* surface-hydroxylated m-HfO2(-111) (2.3 OH_t and 2.3 OH_br per nm²), surface Hf atom (bonded to 6 O, and to O of the adsorbate; 1.8 Å below the adsorbate-free surface's top heavy atom) beside intact adsorbed CO2, coverage 0.76 per nm²: r2SCAN+rVV10 (remark: at best metastable, as a reacted form is lower) distance from Hf to its nearest bonded O neighbour 2.03 Å, longest Hf–O bond length 2.29 Å, Hf–O(ads) bond length 2.35 Å